rhombohedral As1 S3 Tl3 in R3m, no. 160
functional: GLLB-SC
mh* (harmonic average over directions): 0.465 m_0

trigonal Cd1 Mg1 O3 Sn1 in P3m1, no. 156
functional: PW91
remark: doubtful: the gap is so narrow that the bands may be inverted
mh* (harmonic average over directions): 1.305 m_0

HfZrGe2O8 in Amm2
functional: GGA-PBE
remark: doubtful
mh* (harmonic average over directions): 1.535 m_0

orthorhombic Al1 B3 N3 P1 in Pmm2, no. 25
functional: PBE+D3(BJ)
mh* (harmonic average over directions): 0.786 m_0

Ge1 Se1, two-dimensional crystal
functional: revPBE
mh* (harmonic average over directions): 0.208 m_0

rhombohedral Al1 B5 N6 in R32, no. 155, -1% biaxial strain in the (0001) plane
functional: revPBE+D3(BJ)
mh* (harmonic average over directions): 0.994 m_0

monoclinic Ge1 N4 Si1 Zn2 in Pc, no. 7, -2% biaxial strain in the (001) plane
functional: GGA-PBEsol
remark: doubtful
mh* (harmonic average over directions): 0.805 m_0

MoSTe in R3m, at 2 GPa
functional: PBE+D3(BJ)
remark: doubtful: the gap is so narrow that the bands may be inverted
mh* (harmonic average over directions): 0.771 m_0